Computed values

* Mg2Pb5Se2Te5 in R3m: B1WC calculated band gap 0.9 eV